hexagonal Cs2S2O6 (P63mc, hexagonal) was studied in r²SCAN, where its vibrational free energy F_vib at T = 50 K equals 76 meV atom⁻¹, its vibrational free energy F_vib at T = 100 K equals 72 meV atom⁻¹, its vibrational free energy F_vib at T = 200 K equals 53 meV atom⁻¹, its vibrational free energy F_vib at T = 298 K equals 27 meV atom⁻¹, its vibrational free energy F_vib at T = 600 K equals -85 meV atom⁻¹ and its vibrational free energy F_vib at T = 1000 K equals -287 meV atom⁻¹.
EuF3 (Pnma) was studied in r²SCAN, where its vibrational free energy F_vib at T = 50 K equals 46 meV atom⁻¹, its vibrational free energy F_vib at T = 100 K equals 44 meV atom⁻¹, its vibrational free energy F_vib at T = 200 K equals 31 meV atom⁻¹, its vibrational free energy F_vib at T = 298 K equals 10 meV atom⁻¹, its vibrational free energy F_vib at T = 600 K equals -97 meV atom⁻¹ and its vibrational free energy F_vib at T = 1000 K equals -296 meV atom⁻¹.
TiGeO4 (I-4m2) was studied in r²SCAN, where its vibrational free energy F_vib at T = 50 K equals 79 meV atom⁻¹, its vibrational free energy F_vib at T = 100 K equals 78 meV atom⁻¹, its vibrational free energy F_vib at T = 200 K equals 72 meV atom⁻¹, its vibrational free energy F_vib at T = 298 K equals 60 meV atom⁻¹, its vibrational free energy F_vib at T = 600 K equals -11 meV atom⁻¹ and its vibrational free energy F_vib at T = 1000 K equals -159 meV atom⁻¹.
cubic SnV4S8 (F-43m, cubic) was studied in r²SCAN, where its vibrational free energy F_vib at T = 50 K equals 44 meV atom⁻¹, its vibrational free energy F_vib at T = 100 K equals 42 meV atom⁻¹, its vibrational free energy F_vib at T = 200 K equals 30 meV atom⁻¹, its vibrational free energy F_vib at T = 298 K equals 8 meV atom⁻¹, its vibrational free energy F_vib at T = 600 K equals -100 meV atom⁻¹ and its vibrational free energy F_vib at T = 1000 K equals -301 meV atom⁻¹.
monoclinic Ca2RhHfO6 (P21/c, monoclinic) was studied in r²SCAN, where its vibrational free energy F_vib at T = 50 K equals 61 meV atom⁻¹, its vibrational free energy F_vib at T = 100 K equals 59 meV atom⁻¹, its vibrational free energy F_vib at T = 200 K equals 50 meV atom⁻¹, its vibrational free energy F_vib at T = 298 K equals 33 meV atom⁻¹, its vibrational free energy F_vib at T = 600 K equals -56 meV atom⁻¹ and its vibrational free energy F_vib at T = 1000 K equals -231 meV atom⁻¹.
orthorhombic Cu3Si (Pmmn, orthorhombic) was studied in r²SCAN, where its vibrational free energy F_vib at T = 50 K equals 34 meV atom⁻¹, its vibrational free energy F_vib at T = 100 K equals 31 meV atom⁻¹, its vibrational free energy F_vib at T = 200 K equals 15 meV atom⁻¹, its vibrational free energy F_vib at T = 298 K equals -12 meV atom⁻¹, its vibrational free energy F_vib at T = 600 K equals -137 meV atom⁻¹ and its vibrational free energy F_vib at T = 1000 K equals -362 meV atom⁻¹.
Within r²SCAN, BaGa2O4 (Ama2) is found to have a vibrational free energy F_vib at T = 50 K of 61 meV atom⁻¹, a vibrational free energy F_vib at T = 100 K of 58 meV atom⁻¹, a vibrational free energy F_vib at T = 200 K of 45 meV atom⁻¹, a vibrational free energy F_vib at T = 298 K of 24 meV atom⁻¹, a vibrational free energy F_vib at T = 600 K of -77 meV atom⁻¹ and a vibrational free energy F_vib at T = 1000 K of -266 meV atom⁻¹.
Within r²SCAN, monoclinic FeOSe (P21/c, monoclinic) is found to have a vibrational free energy F_vib at T = 50 K of 38 meV atom⁻¹, a vibrational free energy F_vib at T = 100 K of 36 meV atom⁻¹, a vibrational free energy F_vib at T = 200 K of 20 meV atom⁻¹, a vibrational free energy F_vib at T = 298 K of -5 meV atom⁻¹, a vibrational free energy F_vib at T = 600 K of -125 meV atom⁻¹ and a vibrational free energy F_vib at T = 1000 K of -343 meV atom⁻¹.
Within r²SCAN, triclinic BaGeB2S6 (P1, triclinic) is found to have a vibrational free energy F_vib at T = 50 K of 57 meV atom⁻¹, a vibrational free energy F_vib at T = 100 K of 55 meV atom⁻¹, a vibrational free energy F_vib at T = 200 K of 42 meV atom⁻¹, a vibrational free energy F_vib at T = 298 K of 22 meV atom⁻¹, a vibrational free energy F_vib at T = 600 K of -79 meV atom⁻¹ and a vibrational free energy F_vib at T = 1000 K of -268 meV atom⁻¹.
monoclinic V3OF5 (C2/m, monoclinic) was studied in r2SCAN+U, where its vibrational free energy F_vib at T = 50 K equals 56 meV atom⁻¹, its vibrational free energy F_vib at T = 100 K equals 55 meV atom⁻¹, its vibrational free energy F_vib at T = 200 K equals 46 meV atom⁻¹, its vibrational free energy F_vib at T = 298 K equals 29 meV atom⁻¹, its vibrational free energy F_vib at T = 600 K equals -63 meV atom⁻¹ and its vibrational free energy F_vib at T = 1000 K equals -241 meV atom⁻¹.
Within r²SCAN, Hf4Co7Ge6 (Im-3m) is found to have a vibrational free energy F_vib at T = 50 K of 35 meV atom⁻¹, a vibrational free energy F_vib at T = 100 K of 32 meV atom⁻¹, a vibrational free energy F_vib at T = 200 K of 16 meV atom⁻¹, a vibrational free energy F_vib at T = 298 K of -11 meV atom⁻¹, a vibrational free energy F_vib at T = 600 K of -135 meV atom⁻¹ and a vibrational free energy F_vib at T = 1000 K of -358 meV atom⁻¹.
Within r2SCAN+U, rhombohedral MgZnMn2O6 (R3, rhombohedral) is found to have a vibrational free energy F_vib at T = 50 K of 76 meV atom⁻¹, a vibrational free energy F_vib at T = 100 K of 75 meV atom⁻¹, a vibrational free energy F_vib at T = 200 K of 69 meV atom⁻¹, a vibrational free energy F_vib at T = 298 K of 57 meV atom⁻¹, a vibrational free energy F_vib at T = 600 K of -15 meV atom⁻¹ and a vibrational free energy F_vib at T = 1000 K of -164 meV atom⁻¹.
monoclinic Ba2Bi2S5 (C2/m, monoclinic) was studied in r2SCAN+rVV10, where its vibrational free energy F_vib at T = 50 K equals 24 meV atom⁻¹, its vibrational free energy F_vib at T = 100 K equals 18 meV atom⁻¹, its vibrational free energy F_vib at T = 200 K equals -7 meV atom⁻¹, its vibrational free energy F_vib at T = 298 K equals -44 meV atom⁻¹, its vibrational free energy F_vib at T = 600 K equals -199 meV atom⁻¹ and its vibrational free energy F_vib at T = 1000 K equals -465 meV atom⁻¹.
trigonal CoS2O6F2 (P-3, trigonal) was studied in r2SCAN+U+rVV10, where its vibrational free energy F_vib at T = 50 K equals 92 meV atom⁻¹, its vibrational free energy F_vib at T = 100 K equals 91 meV atom⁻¹, its vibrational free energy F_vib at T = 200 K equals 81 meV atom⁻¹, its vibrational free energy F_vib at T = 298 K equals 65 meV atom⁻¹, its vibrational free energy F_vib at T = 600 K equals -16 meV atom⁻¹ and its vibrational free energy F_vib at T = 1000 K equals -174 meV atom⁻¹.
Ba4Fe2WMoO12 (C2) was studied in r2SCAN+U, where its vibrational free energy F_vib at T = 50 K equals 56 meV atom⁻¹, its vibrational free energy F_vib at T = 100 K equals 53 meV atom⁻¹, its vibrational free energy F_vib at T = 200 K equals 41 meV atom⁻¹, its vibrational free energy F_vib at T = 298 K equals 21 meV atom⁻¹, its vibrational free energy F_vib at T = 600 K equals -80 meV atom⁻¹ and its vibrational free energy F_vib at T = 1000 K equals -270 meV atom⁻¹.
monoclinic Ca2Al2SiO7 (P21, monoclinic) was studied in r²SCAN, where its vibrational free energy F_vib at T = 50 K equals 83 meV atom⁻¹, its vibrational free energy F_vib at T = 100 K equals 82 meV atom⁻¹, its vibrational free energy F_vib at T = 200 K equals 74 meV atom⁻¹, its vibrational free energy F_vib at T = 298 K equals 60 meV atom⁻¹, its vibrational free energy F_vib at T = 600 K equals -15 meV atom⁻¹ and its vibrational free energy F_vib at T = 1000 K equals -168 meV atom⁻¹.
Within r²SCAN, orthorhombic LaNiSi2 (Cmcm, orthorhombic) is found to have a vibrational free energy F_vib at T = 50 K of 39 meV atom⁻¹, a vibrational free energy F_vib at T = 100 K of 36 meV atom⁻¹, a vibrational free energy F_vib at T = 200 K of 22 meV atom⁻¹, a vibrational free energy F_vib at T = 298 K of -3 meV atom⁻¹, a vibrational free energy F_vib at T = 600 K of -120 meV atom⁻¹ and a vibrational free energy F_vib at T = 1000 K of -334 meV atom⁻¹.
tetragonal YBiCu2O2S2 (P4mm, tetragonal) was studied in r²SCAN, where its vibrational free energy F_vib at T = 50 K equals 39 meV atom⁻¹, its vibrational free energy F_vib at T = 100 K equals 35 meV atom⁻¹, its vibrational free energy F_vib at T = 200 K equals 17 meV atom⁻¹, its vibrational free energy F_vib at T = 298 K equals -11 meV atom⁻¹, its vibrational free energy F_vib at T = 600 K equals -138 meV atom⁻¹ and its vibrational free energy F_vib at T = 1000 K equals -364 meV atom⁻¹.
Within r2SCAN+U, monoclinic ZnScMo3O8 (Cc, monoclinic) is found to have a vibrational free energy F_vib at T = 50 K of 67 meV atom⁻¹, a vibrational free energy F_vib at T = 100 K of 66 meV atom⁻¹, a vibrational free energy F_vib at T = 200 K of 58 meV atom⁻¹, a vibrational free energy F_vib at T = 298 K of 42 meV atom⁻¹, a vibrational free energy F_vib at T = 600 K of -41 meV atom⁻¹ and a vibrational free energy F_vib at T = 1000 K of -206 meV atom⁻¹.
double perovskite Ba2ScSbO6 was studied in r²SCAN, where its vibrational free energy F_vib at T = 50 K equals 58 meV atom⁻¹, its vibrational free energy F_vib at T = 100 K equals 56 meV atom⁻¹, its vibrational free energy F_vib at T = 200 K equals 45 meV atom⁻¹, its vibrational free energy F_vib at T = 298 K equals 26 meV atom⁻¹, its vibrational free energy F_vib at T = 600 K equals -69 meV atom⁻¹ and its vibrational free energy F_vib at T = 1000 K equals -252 meV atom⁻¹.
Within r2SCAN+U, trigonal Cr2UO6 (P-31m, trigonal) is found to have a vibrational free energy F_vib at T = 50 K of 69 meV atom⁻¹, a vibrational free energy F_vib at T = 100 K of 68 meV atom⁻¹, a vibrational free energy F_vib at T = 200 K of 62 meV atom⁻¹, a vibrational free energy F_vib at T = 298 K of 48 meV atom⁻¹, a vibrational free energy F_vib at T = 600 K of -30 meV atom⁻¹ and a vibrational free energy F_vib at T = 1000 K of -188 meV atom⁻¹.
Within r²SCAN, SnSbO4 (Cmmm) is found to have a vibrational free energy F_vib at T = 50 K of 62 meV atom⁻¹, a vibrational free energy F_vib at T = 100 K of 61 meV atom⁻¹, a vibrational free energy F_vib at T = 200 K of 51 meV atom⁻¹, a vibrational free energy F_vib at T = 298 K of 33 meV atom⁻¹, a vibrational free energy F_vib at T = 600 K of -57 meV atom⁻¹ and a vibrational free energy F_vib at T = 1000 K of -233 meV atom⁻¹.
Within r²SCAN, WAlB MAB phase is found to have a vibrational free energy F_vib at T = 50 K of 66 meV atom⁻¹, a vibrational free energy F_vib at T = 100 K of 65 meV atom⁻¹, a vibrational free energy F_vib at T = 200 K of 57 meV atom⁻¹, a vibrational free energy F_vib at T = 298 K of 41 meV atom⁻¹, a vibrational free energy F_vib at T = 600 K of -43 meV atom⁻¹ and a vibrational free energy F_vib at T = 1000 K of -210 meV atom⁻¹.
Within r²SCAN, BaSrSiO4 (P212121) is found to have a vibrational free energy F_vib at T = 50 K of 67 meV atom⁻¹, a vibrational free energy F_vib at T = 100 K of 65 meV atom⁻¹, a vibrational free energy F_vib at T = 200 K of 53 meV atom⁻¹, a vibrational free energy F_vib at T = 298 K of 33 meV atom⁻¹, a vibrational free energy F_vib at T = 600 K of -64 meV atom⁻¹ and a vibrational free energy F_vib at T = 1000 K of -247 meV atom⁻¹.